{"formula": "4H-silicon carbide", "sg": "P6_3mc", "case": "pair made of a substitutional S impurity at the C site and a missing C atom (SC–VC), C_h–C_k site pair, M(q = +2) = 0 μ_B, M(q = +1) = 1 μ_B", "xc": "DD-r²SCAN + one-dimensional multiphonon theory with HSE06 coupling", "remark": "such values missed their lab check badly, and real capture can be far faster", "direct multiphonon capture cross-section at 300 K (hole capture at charge +1) [cm²]": 9.8e-21}
{"formula": "rutile germanium dioxide", "sg": "P4_2/mnm", "case": "substitutional Ni impurity at the Ge site (NiGe), μ_tot(q = -1) = 1 μB, μ_tot(q = -2) = 2 μB", "xc": "DD-r²SCAN + one-dimensional multiphonon theory with HSE06 coupling", "remark": "a lower electronic state was found; from an extrapolated curve; other routes probably dominate; such values missed their lab check badly, and real capture can be far faster", "direct multiphonon capture cross-section at 300 K (hole capture at charge -2) [cm²]": 9e-24}
{"formula": "rutile (titanium dioxide)", "case": "substitutional Fe impurity at the Ti site (FeTi), μ_tot(q = +2) = 4 μB, μ_tot(q = +1) = 3 μB", "xc": "HISS + one-dimensional multiphonon theory with HSE06 coupling", "remark": "one charge is never the lowest (negative U); the spin is unsure; a lower electronic state was found; the carrier changes its orbital on the way; depends on the cell's size; the host also self-traps holes; from an extrapolated curve; near or past the s-wave limit, so it only shows fast capture; such values missed their lab check badly, and real capture can be far faster", "direct multiphonon capture cross-section at 300 K (hole capture at charge +1) [cm²]": 9.4e-14}
{"formula": "aluminum nitride", "case": "substitutional Hf impurity at the Al site (HfAl), μ_tot(q = +1) = 0 μB, μ_tot(q = 0) = 1 μB", "xc": "DD-r²SCAN + one-dimensional multiphonon theory with HSE06 coupling", "remark": "from an extrapolated curve; such values missed their lab check badly, and real capture can be far faster", "direct multiphonon capture cross-section at 300 K (electron capture at charge +1) [cm²]": 2.6e-14}
{"formula": "m-hafnium oxide", "case": "pair made of a substitutional Al impurity at the Hf site and a substitutional Al impurity at the Hf site (AlHf–AlHf), spin magnetic moments of 1 and 0 μB in charge states -1 and -2, respectively, metastable in charge state -1", "xc": "HSE06 + one-dimensional multiphonon theory", "remark": "one charge is never the lowest (negative U); the host also self-traps holes; from an extrapolated curve; other routes probably dominate; such values missed their lab check badly, and real capture can be far faster", "direct multiphonon capture cross-section at 300 K (hole capture at charge -2) [cm²]": 9.8e-16, "direct multiphonon capture cross-section at 150 K (hole capture at charge -2) [cm²]": 2.2e-15, "direct multiphonon capture cross-section at 450 K (hole capture at charge -2) [cm²]": 5.8e-16, "direct multiphonon capture coefficient at 300 K (hole capture at charge -2) [cm³/s]": 6.5e-09, "activation energy of the capture cross-section near 300 K (hole capture at charge -2) [eV]": -0.03}
{"formula": "wurtzite BeO", "sg": "P63mc", "case": "Li on Be's site, net spin 2 μB at charge +1 and 1 μB at charge 0", "xc": "HSE06 + one-dimensional multiphonon theory", "remark": "from an extrapolated curve; such values missed their lab check badly, and real capture can be far faster", "direct multiphonon capture cross-section at 300 K (hole capture at charge 0) [cm²]": 4.4e-18, "direct multiphonon capture cross-section at 150 K (hole capture at charge 0) [cm²]": 3.7e-18, "direct multiphonon capture cross-section at 450 K (hole capture at charge 0) [cm²]": 8.3e-18, "direct multiphonon capture coefficient at 300 K (hole capture at charge 0) [cm³/s]": 4.1e-11, "activation energy of the capture cross-section near 300 K (hole capture at charge 0) [eV]": 0.03}
{"formula": "silicon", "case": "pair made of substitutional Ge and substitutional Zn (GeSi–ZnSi), μ_tot(q = -1) = 1 μB, μ_tot(q = -2) = 0 μB", "xc": "HISS + one-dimensional multiphonon theory with HSE06 coupling", "remark": "from an extrapolated curve; other routes probably dominate; such values missed their lab check badly, and real capture can be far faster", "direct multiphonon capture cross-section at 300 K (hole capture at charge -2) [cm²]": 1e-20}
{"formula": "α-alumina", "case": "substitutional Te impurity at the O site (TeO), μ_tot(q = -1) = 1 μB, μ_tot(q = -2) = 0 μB", "xc": "HISS + one-dimensional multiphonon theory with HSE06 coupling", "remark": "one charge is never the lowest (negative U); such values missed their lab check badly, and real capture can be far faster", "direct multiphonon capture cross-section at 300 K (electron capture at charge -1) [cm²]": 4e-17}
{"formula": "monoclinic zirconia", "case": "O self-interstitial (O_i), μ_tot(q = +2) = 0 μB, μ_tot(q = +1) = 1 μB", "xc": "r²SCAN + one-dimensional multiphonon theory with HSE06 coupling", "remark": "one charge is never the lowest (negative U); the host also self-traps holes; such values missed their lab check badly, and real capture can be far faster", "direct multiphonon capture cross-section at 300 K (hole capture at charge +1) [cm²]": 1.9e-21}
{"formula": "quartz (silica)", "sg": "P3_221", "case": "pair made of a substitutional N impurity at the O site and a H interstitial defect (N_O–H_i), μ_tot(q = +1) = 1 μB, μ_tot(q = 0) = 0 μB", "xc": "DD-r²SCAN + one-dimensional multiphonon theory with HSE06 coupling", "remark": "such values missed their lab check badly, and real capture can be far faster", "direct multiphonon capture cross-section at 300 K (hole capture at charge 0) [cm²]": 2.6e-19}
{"formula": "wurtzite GaN", "sg": "P63mc", "case": "Be on Ga's site next to Ca on Ga's site, net spin 1 μB at charge +1 and 0 μB at charge 0", "xc": "r²SCAN + one-dimensional multiphonon theory with HSE06 coupling", "remark": "one charge would lose its carrier to a band; from an extrapolated curve; such values missed their lab check badly, and real capture can be far faster", "direct multiphonon capture cross-section at 300 K (hole capture at charge 0) [cm²]": 9.5e-19}
{"formula": "rhombohedral perovskite lanthanum aluminate", "case": "missing O atom (VO), μ_tot(q = +2) = 0 μB, μ_tot(q = +1) = 1 μB", "xc": "HSE06 + one-dimensional multiphonon theory", "remark": "other routes probably dominate; such values missed their lab check badly, and real capture can be far faster", "direct multiphonon capture cross-section at 300 K (electron capture at charge +2) [cm²]": 8.1e-15, "direct multiphonon capture cross-section at 150 K (electron capture at charge +2) [cm²]": 7.5e-15, "direct multiphonon capture cross-section at 450 K (electron capture at charge +2) [cm²]": 9.6e-15, "direct multiphonon capture coefficient at 300 K (electron capture at charge +2) [cm³/s]": 1.3e-07, "activation energy of the capture cross-section near 300 K (electron capture at charge +2) [eV]": 0.01}
{"formula": "IGZO", "sg": "P2/m", "case": "pair made of a substitutional Sn impurity at the Ga site and a missing In atom (SnGa–VIn), cation-ordered structure, In site coordinated by 6 O, average distance 2.19 Å, total magnetic moment 2 μB for q = 0 and 1 μB for q = -1", "xc": "r²SCAN + one-dimensional multiphonon theory with HSE06 coupling", "remark": "one charge is never the lowest (negative U); the same atoms are lower as another defect; from an extrapolated curve; near or past the s-wave limit, so it only shows fast capture; such values missed their lab check badly, and real capture can be far faster", "direct multiphonon capture cross-section at 300 K (hole capture at charge -1) [cm²]": 2.4e-14}
{"formula": "hafnon (hafnium silicate)", "case": "substitutional N impurity at the O site (NO), μ_tot(q = 0) = 1 μB, μ_tot(q = -1) = 0 μB", "xc": "DD-r²SCAN + one-dimensional multiphonon theory with HSE06 coupling", "remark": "from an extrapolated curve; other routes probably dominate; such values missed their lab check badly, and real capture can be far faster", "direct multiphonon capture cross-section at 300 K (hole capture at charge -1) [cm²]": 2.2e-21}
{"formula": "ZrSiO4", "sg": "I41/amd", "case": "interstitial H, net spin 0 μB at charge +1 and 1 μB at charge 0", "xc": "HISS + one-dimensional multiphonon theory with HSE06 coupling", "remark": "one charge is never the lowest (negative U); from an extrapolated curve; near or past the s-wave limit, so it only shows fast capture; such values missed their lab check badly, and real capture can be far faster", "direct multiphonon capture cross-section at 300 K (electron capture at charge +1) [cm²]": 7.5e-14}
{"formula": "gallium arsenide", "case": "pair made of a substitutional C impurity at the As site and a missing As atom (CAs–VAs), μ_tot(q = -1) = 1 μB, μ_tot(q = -2) = 0 μB", "xc": "HISS + one-dimensional multiphonon theory with HSE06 coupling", "remark": "one charge is never the lowest (negative U); the pair isn't bound at some charges; one vibration describes it poorly; such values missed their lab check badly, and real capture can be far faster", "direct multiphonon capture cross-section at 300 K (electron capture at charge -1) [cm²]": 1.1e-15}